Compound, Symmetry, System, experimental value, Functional, Remark, Result
AlB2-type ZrB2, "P6/mmm, hexagonal", "ε_[0001] = +2%, uniaxial", -, r2SCAN, -, "density of states within about 0.2 eV of the Fermi level 0.099 states/eV per atom; energy relative to the unstrained cell 4.908 meV/atom; uniaxial stress, positive in tension 7.662 GPa"
Sc4SbS3, "Pmm2, orthorhombic", -, -, PBEsol, -, density of states within about 0.2 eV of the Fermi level 0.526 states/eV per atom; shear modulus (Hill average) 56.57 GPa; Young's modulus (Hill average) 141.0 GPa; Poisson's ratio (Hill average) 0.246; longitudinal speed of sound in a polycrystal 6.276 km/s; transverse speed of sound in a polycrystal 3.640 km/s
MgAu2In, Fm-3m, -, -, LDA, -, density of states within about 0.2 eV of the Fermi level 0.276 states/eV per atom; mean Fermi velocity 12.84 10⁵ m/s
Ag4SrGe3, "P4/mmm, tetragonal", -, -, optB88-vdW, -, density of states within about 0.2 eV of the Fermi level 0.388 states/eV per atom
Bi2SnZn, "Fm-3m, cubic", -, -, r2SCAN, -, density of states within about 0.2 eV of the Fermi level 0.584 states/eV per atom; mean Fermi velocity 8.823 10⁵ m/s
Sn2Cu3Pd4, "C2/m, monoclinic", (100) plane strained biaxially by -1%, -, HISS, -, "density of states within about 0.2 eV of the Fermi level 0.201 states/eV per atom; energy relative to the unstrained cell 2.481 meV/atom; mean in-plane stress, positive in tension -2.610 GPa"
Rh5V4Nb, "P4/mmm, tetragonal", -, -, PBEsol, -, density of states within about 0.2 eV of the Fermi level 1.068 states/eV per atom
TiRuO3, R-3m, -, -, v2-sregTM, -, density of states within about 0.2 eV of the Fermi level 0.533 states/eV per atom; largest spin moment on one atom 0.000 μB
ThSi2-type BaGe2, I41/amd, -, -, TASK, -, density of states within about 0.2 eV of the Fermi level 0.328 states/eV per atom
Ni2Cu2RhNb, "Imm2, orthorhombic", -, -, revTPSS, -, density of states within about 0.2 eV of the Fermi level 0.704 states/eV per atom
InAu3, "Pmmn, orthorhombic", -, -, HSE06, -, density of states within about 0.2 eV of the Fermi level 0.225 states/eV per atom
SrP, "Fm-3m, cubic", -, -, r2SCAN, -, density of states within about 0.2 eV of the Fermi level 1.572 states/eV per atom; mean Fermi velocity 3.149 10⁵ m/s; energy relative to the C2/m structure 253.7 meV/atom
LaTa2Ge2, I4/mmm, "+1.5% biaxial strain in the (100) plane, other dimensions held", -, TASK, -, density of states within about 0.2 eV of the Fermi level 0.264 states/eV per atom
FeRh4ZnCd2, P4/mmm, on the lattice of FeRh4ZnIn2, -, HSE12, -, density of states within about 0.2 eV of the Fermi level 0.294 states/eV per atom; spin polarisation near the Fermi level -51.00 %; largest spin moment on one atom 3.826 μB
AlPt2Pd2, "I4/mmm, tetragonal", in the Pd2Au2Al lattice, -, PBEsol, -, density of states within about 0.2 eV of the Fermi level 1.111 states/eV per atom
AlAg2, "Cmmm, orthorhombic", "uniaxial ε_[010] = +1%, ε_⊥ = 0", -, r2SCAN, -, "density of states within about 0.2 eV of the Fermi level 0.247 states/eV per atom; energy relative to the unstrained cell 0.890 meV/atom; uniaxial stress, positive in tension 1.587 GPa"
SnFe3, Pm-3m, -, "SnFe3 (D0_19, P63/mmc): ordered moment = 2.27 μB (for Fe, 77 K)", PBEsol+SOC, -, "density of states within about 0.2 eV of the Fermi level 0.922 states/eV per atom; largest spin moment on one atom 2.199 μB; largest orbital moment on one atom, in size 0.072 μB"
ZrAl5C4, P3m1, -, -, SCAN, -, density of states within about 0.2 eV of the Fermi level 0.289 states/eV per atom
Ni4Ge, "P-1, triclinic", -, -, HSE06, -, density of states within about 0.2 eV of the Fermi level 0.543 states/eV per atom
ScTa5, Cm, at 1 GPa, -, HSE06, -, density of states within about 0.2 eV of the Fermi level 0.689 states/eV per atom
Au2PtSc, "P4/mmm, tetragonal", -, -, r2SCAN, -, density of states within about 0.2 eV of the Fermi level 0.737 states/eV per atom; mean Fermi velocity 3.634 10⁵ m/s
Sn4SiGe3, "R3m, rhombohedral", -, -, LAK, -, density of states within about 0.2 eV of the Fermi level 0.081 states/eV per atom
GaAlCo6, "P4/mmm, tetragonal", (110) plane strained biaxially by -0.75%, -, r2SCAN, -, density of states within about 0.2 eV of the Fermi level 0.624 states/eV per atom; spin polarisation near the Fermi level -47.78 %; largest spin moment on one atom 1.779 μB
Sc2CoGa, P4/mmm, -, -, PBEsol, -, density of states within about 0.2 eV of the Fermi level 0.533 states/eV per atom; mean Fermi velocity 3.934 10⁵ m/s; spin polarisation near the Fermi level 11.69 %; shear modulus (Hill average) 49.71 GPa; Young's modulus (Hill average) 128.2 GPa; elastic constant C11 163.5 GPa
AlCu2Sr2, "R-3m, rhombohedral", "ε_biax = +2.4% in the (0001) plane, all other strains zero", -, r2SCAN, -, "density of states within about 0.2 eV of the Fermi level 0.645 states/eV per atom; energy relative to the unstrained cell 11.64 meV/atom; mean in-plane stress, positive in tension 2.506 GPa"
Ni2Pt2Co3Mn, "P-4m2, tetragonal", pressure: 16 GPa, -, LDA, -, density of states within about 0.2 eV of the Fermi level 1.300 states/eV per atom; spin polarisation near the Fermi level -7.49 %; largest spin moment on one atom 2.815 μB
ZnFe4Ti, "F-43m, cubic", (110) plane strained biaxially by +1.6%, -, PBEsol, doubtful, "density of states within about 0.2 eV of the Fermi level 0.635 states/eV per atom; spin polarisation near the Fermi level 8.73 %; largest spin moment on one atom 1.630 μB; energy relative to the unstrained cell 6.259 meV/atom; mean in-plane stress, positive in tension 5.569 GPa"
orthorhombic MoB, -, "ε_[010] = -0.8%, uniaxial", -, PBEsol, "doubtful: the k-mesh, or the interpolation on it, may be too coarse", density of states within about 0.2 eV of the Fermi level 0.449 states/eV per atom; mean Fermi velocity 5.728 10⁵ m/s
CuRhTi6, "I4/mmm, tetragonal", -, -, SCAN+rVV10, -, density of states within about 0.2 eV of the Fermi level 0.945 states/eV per atom
Y4Zn4AlPb, P4/m, -2.4% biaxial strain in the (100) plane, -, r2SCAN, -, "density of states within about 0.2 eV of the Fermi level 0.559 states/eV per atom; energy relative to the unstrained cell 12.31 meV/atom; mean in-plane stress, positive in tension -3.712 GPa"
CdHf, "P4/nmm, tetragonal", in the HfAg lattice, -, HSEsol, -, density of states within about 0.2 eV of the Fermi level 0.412 states/eV per atom; mean Fermi velocity 5.949 10⁵ m/s
Fe2YBaO5, "P4/mmm, tetragonal", -, -, PBEsol+SOC, "doubtful: the k-mesh, or the interpolation on it, may be too coarse", density of states within about 0.2 eV of the Fermi level 0.380 states/eV per atom